Calculated properties

La3GeI3 (space group I4132); r2SCAN+rVV10; K_0 35 GPa
Li2Ba2ThSe5 (space group C2/m); r2SCAN+rVV10; K_0 38 GPa
Y₂PtSi₂ (space group C2/m); DFT (r2SCAN); K_0 111 GPa
GaBrCl (space group C2/m); r2SCAN+rVV10; K_0 15 GPa
V₃W₅ (space group Im3̄m); DFT (r2SCAN); K_0 277 GPa
LaCu₂Sb₂O₄Te₂ (space group I4/mmm); r2SCAN+rVV10; K_0 63 GPa
Y(SeO4)F (space group C2/m); DFT (r2SCAN); K_0 75 GPa
Ba₂BiScO₆ (space group Fm3̄m); DFT (r2SCAN); K_0 138 GPa
Sc₆GaSb₂ (space group P6̄2m); DFT (r2SCAN); K_0 76 GPa
KVOF₄ (space group P2₁/c); DFT (r2SCAN); K_0 21 GPa
EuCuOSe (space group P4/nmm); DFT (r2SCAN); K_0 60 GPa
MgGa6 (space group P4/mmm); DFT (r2SCAN); K_0 58 GPa